Calculated properties

LDA gives calcium magnesium fluoride (Ca3MgF8) (Pm-3m) (remark: doubtful: the cell and its end members may not have kept one structure) an energy of mixing from CaF2 and MgF2 in the Fm-3m structure of 26.80 meV/atom.